* ordered Hf₀.₂₅Zr₀.₇₅Al₃ (No. 38): SCAN (remark: doubtful: it includes the strain energy of another functional's geometry) formation energy -0.5 eV per atom
* SrPbTi2O6 (I-42m): PBE formation energy -2.7 eV per atom
* Hf2RuNi (P4/mmm): PBE formation energy -0.6 eV per atom
* LuNi2B2C (I4/mmm): PBE (remark: doubtful: it includes the strain energy of another functional's geometry) formation energy -0.5 eV per atom
* CaPbZr₂O₆ (No. 25): PBEsol formation energy -2.9 eV per atom
* BaCuP (P63/mmc): PBE formation energy -0.8 eV per atom
* MoPt2-type VNi₂: r²SCAN formation energy -0.2 eV per atom
* ordered Ta₁.₅Nb₀.₅O₅ (No. 6): MACE-MPA-0 (machine-learned potential) formation energy -3.0 eV per atom